First-principles data

DFT (r2SCAN) run on ordered Ga₀.₃₇₅Al₀.₆₂₅ (Cmmm) finished: mean Bader basin volume V_Bader of Ga = 19.4 Å³, mean Bader basin volume V_Bader of Al = 14.5 Å³
DFT (r2SCAN) run on SrCuO₂(O₂) (P-1) finished: K0 = 61 GPa
DFT (r2SCAN) run on MgAg₂Sn (P4/mmm) finished: calculated band gap Eg = 0.00 eV
DFT (r2SCAN) run on BaBiBS4 (P21/m) finished: formation enthalpy = -1.06 eV/atom
DFT (r2SCAN) run on CaLuCuSeS₂ (Cmcm) finished: me* along a = 0.35 m_0, electron effective mass along c = 1.2 m_0, electron effective mass along the b axis = 1.8 m_0
DFT (r2SCAN) run on Ba3Ir4Ga4 (I-43m) finished: mean Bader basin volume V_Bader of Ba = 25.4 Å³, mean Bader basin volume V_Bader of Ir = 24.3 Å³, mean Bader basin volume V_Bader of Ga = 18.1 Å³
r2SCAN+U run on MnIn₂OsO₈ (Cmmm) finished: E_hull = 77 meV atom⁻¹, density = 6.98 g/cm³, ΔEf with SOC = -1.594 eV/atom
DFT (r2SCAN) run on TiO(SO₄)·H₂O (P2₁2₁2₁) finished: 3d-projected electron count per Ti site in the occupied bands = 1.9, VBM-referenced center of mass of the occupied Ti 3d partial DOS = -3.32 eV, 1s-projected electron count per H site in the occupied bands = 0.3, VBM-referenced center of mass of the occupied H 1s partial DOS = -7.26 eV, 3p-projected electron count per S site in the occupied bands = 1.2, VBM-referenced center of mass of the occupied S 3p partial DOS = -6.24 eV